First-principles data

Compound; Symmetry; Functional; τe at 2 eV (G₀W₀) [fs]; Inelastic mean free path of electrons at 2 eV from one-shot GW [nm]; Inelastic mean free path of electrons at 5 eV from one-shot GW [nm]; τh at 2 eV (G₀W₀) [fs]; Hole IMFP at 2 eV (G0W0) [nm]
SnMgSc; I4/mmm; G0W0 from r2SCAN; 6.5; 1.5; 0.71; 4.8; 2.5
Sn3InY2; Cmmm; G0W0 from r2SCAN; 13.7; 6.8; 1.0; 7.4; 4.0
SnAg2Ba2; C2/c; G0W0 from r2SCAN; 5.1; 1.6; 0.54; 5.0; 1.8
As3Se4; C2/m; G0W0 from r2SCAN; 5.9; 3.3; 1.4; 12.3; 5.5
ZnV3; Cmmm; G0W0 from r2SCAN; 5.8; 1.5; 0.7; 3.1; 0.8
Ga3Ni4Ge; R3; G0W0 from r2SCAN; 9.7; 5.9; 2.6; 9.0; 0.7
PtLaSi2; Cmcm; G0W0 from r2SCAN; 18.7; 4.3; 0.9; 7.0; 2.43
RbIr4Sb12; Im-3; G0W0 from r2SCAN; 7.5; 2.9; 1.2; 14.8; 3.7
Cr5SiB2; I4/mcm; G0W0 from r2SCAN; 3.8; 0.5; 0.2; 5.7; 0.6
thiospinel Zr2CuS4; -; G0W0 from r2SCAN; 1.9; 0.5; 0.8; 11.6; 1.7
Sc2SiSe; Cmcm; G0W0 from r2SCAN; 3.1; 0.7; 0.4; 6.8; 2.68
Sn2InNi3; P6/mmm; G0W0 from r2SCAN; 7.9; 6.7; 2.3; 4.8; 0.6